First-principles data

formula & space group & system & functional & remark & specific surface energy [J m-2] \\
\hline
InAuZrTe3 & Cmcm & (010) surface, 22.4 Å film & DFT-PBEsol & - & 0.15 \\
Ti-Nb-Ru compound TiNb$_{2}$Ru$_{3}$ & P$\bar{3}$m1 & (10$\bar{1}$0) surface plane, 15.2 Å thick film & DFT-r2SCAN & doubtful: the cells may differ in a second way, such as a distortion that only some of them made, so their differences needn't come from the stated change & 2.33 \\
Si$_{5}$C$_{3}$(11$\bar{2}$0) surface & P3m1 & 4.8 Å thick film & DFT-HSE06 & doubtful: it includes the strain energy of another functional's geometry & 1.62 \\
Ca-Au-Bi compound CaAuBi & F$\bar{4}$3m & (110) surface plane, 14.5 Å thick film & DFT-HSE06 & doubtful: it includes the strain energy of another functional's geometry & 0.66 \\
Sr-Pd-Zn-Sn compound SrPdZnSn$_{2}$ & P4/nmm & (100) surface plane, 9.1 Å thick film & DFT-r2SCAN & - & 0.82 \\
Mo-Ir-Al compound MoIr$_{3}$Al$_{2}$ & P4/mmm & (110) surface plane, 12.2 Å thick film & r2SCAN+SOC & - & 2.63 \\
Mo-Ir compound MoIr$_{8}$ & I4/mmm & (100) surface plane, 16.3 Å thick film & DFT-PBEsol & - & 3.43 \\
cesium copper bromide CsCuBr$_{3}$ & I4/mmm & (100) surface plane, 7.3 Å thick film & DFT (LDA) & - & 0.31 \\
W-Mo-Co compound W$_{2}$Mo$_{2}$Co & Cm & (010) surface plane, 9.4 Å thick film & BEEF-vdW & doubtful: it includes the strain energy of another functional's geometry & 3.10 \\
Ca-In-Bi compound CaIn$_{2}$Bi$_{2}$ & P6$_{3}$/mmc & (10$\bar{1}$0) surface plane, 8.0 Å thick film & DFT-r2SCAN & - & 0.68 \\
Si$_{3}$C(001) surface & Cmcm & 8.3 Å thick film & MS-PBEl & doubtful: it includes the strain energy of another functional's geometry & 1.61 \\
cadmium tin oxide CdSnO$_{3}$ & P2$_{1}$/m & (010) surface plane, 11.4 Å thick film & SCAN & doubtful: it includes the strain energy of another functional's geometry & 1.27 \\
Ti-Ru-Rh-Zn compound TiRuRhZn & F$\bar{4}$3m & (110) surface plane, 8.5 Å thick film & DFT (LDA) & doubtful: it includes the strain energy of another functional's geometry & 2.57 \\
Mo-Zn compound Mo$_{2}$Zn & P$\bar{3}$m1 & (10$\bar{1}$0) surface plane, 11.5 Å thick film & r2SCAN+D3(BJ) & - & 3.63 \\
vanadium molybdenum chromium nitride VMo$_{2}$CrN$_{4}$ & P$\bar{6}$m2 & (11$\bar{2}$0) surface plane, 6.9 Å thick film & r2SCAN+rVV10 & - & 3.20 \\
Ni-Cu compound NiCu & Pnma & (100) surface plane, 10.5 Å thick film & MACE-MPA-0 (machine-learned potential) & - & 1.94 \\
Ni8Ga2Sb & C2/m & (001) surface, 10.9 Å film & PET-OMat-S (machine-learned potential) & - & 1.94 \\
titanium vanadium nitride Ti$_{3}$V$_{2}$N$_{4}$ & C2/m & (001) surface plane, 12.4 Å thick film & PET-OMat-S (machine-learned potential) & - & 1.83 \\
Co4Ni3 & P63/m & (0001) surface, 7.9 Å film & HSEsol & doubtful: it includes the strain energy of another functional's geometry & 1.88 \\
strontium aluminum oxide Sr$_{2}$AlO$_{4}$ & I4/mmm & (100) surface plane, 9.4 Å thick film & DFT-r2SCAN & - & 1.11 \\
tantalum tungsten molybdenum carbide TaWMo$_{2}$C$_{4}$ & P3m1 & (11$\bar{2}$0) surface plane, 7.3 Å thick film & vdW-DF-cx & doubtful: it includes the strain energy of another functional's geometry & 3.84 \\
La-Pd-In compound La$_{2}$PdIn$_{2}$ & C2/m & (110) surface plane, 11.2 Å thick film & DFT-HSE06 & doubtful: it includes the strain energy of another functional's geometry & 0.91 \\
zirconium cobalt germanide Zr$_{3}$CoGe$_{2}$ & Pnma & (100) surface plane, 5.3 Å thick film & MACE-MPA-0 (machine-learned potential) & - & 1.67 \\
Mg-Sn-Bi compound Mg$_{6}$Sn$_{5}$Bi & Immm & (001) surface plane, 7.2 Å thick film & DFT (LDA) & doubtful: it includes the strain energy of another functional's geometry & 0.60 \\